First-principles data

crystal & symmetry & functional & remark & result \\
\hline
hafnium zirconium oxide HfZr$_{3}$O$_{8}$ & P1, triclinic & r²SCAN & signs depend on the cell's orientation & d$_{31}$ 0.0 pC/N; d$_{32}$ -0.1 pC/N; d$_{33}$ -0.1 pC/N; d$_{34}$ 3.5 pC/N; d$_{35}$ 0.1 pC/N; d$_{36}$ 0.2 pC/N \\
SrLaTa2O3N3 & P1 & r²SCAN & signs depend on the cell's orientation & d$_{21}$ 7.7 pC/N; d$_{22}$ 10.6 pC/N; d$_{23}$ -16.2 pC/N; d$_{24}$ 14.1 pC/N; d$_{25}$ 2.6 pC/N; d$_{26}$ 21.2 pC/N \\
chalcomenite (CuSeO$_{3}$·2H$_{2}$O) & - & r2SCAN and HSE06 & signs depend on the cell's orientation & d$_{14}$ 0.2 pC/N; d$_{25}$ -1.0 pC/N; d$_{36}$ -7.3 pC/N \\
barium silver antimonide BaAgSb & P-6m2, hexagonal & r2SCAN+rVV10 and r2SCAN & signs depend on the cell's orientation & d$_{22}$ 0.1 pC/N \\
CFeO$_{5}$ & P1, triclinic & r2SCAN+U+rVV10 and HSE06 & signs depend on the cell's orientation & d$_{31}$ -0.2 pC/N; d$_{32}$ 1.2 pC/N; d$_{33}$ -4.9 pC/N; d$_{34}$ -11.5 pC/N; d$_{35}$ -8.5 pC/N; d$_{36}$ 2.7 pC/N \\
Ga$_{2}$Se$_{2}$Te$_{2}$Zn & P1, triclinic & r2SCAN+rVV10 and r2SCAN & signs depend on the cell's orientation & d$_{21}$ -0.3 pC/N; d$_{22}$ 0.5 pC/N; d$_{23}$ 0.0 pC/N; d$_{24}$ -0.9 pC/N; d$_{25}$ -1.3 pC/N; d$_{26}$ 0.6 pC/N \\
I$_{2}$MnO$_{6}$ & P2$_{1}$, monoclinic & r2SCAN and HSE06 & signs depend on the cell's orientation & d$_{34}$ 32.0 pC/N; d$_{36}$ -2.6 pC/N \\
BaP$_{10}$Si$_{7}$ & P1, triclinic & r²SCAN & signs depend on the cell's orientation & d$_{11}$ 1.1 pC/N; d$_{12}$ 0.8 pC/N; d$_{13}$ -1.8 pC/N; d$_{14}$ 0.1 pC/N; d$_{15}$ 5.2 pC/N; d$_{16}$ 0.1 pC/N \\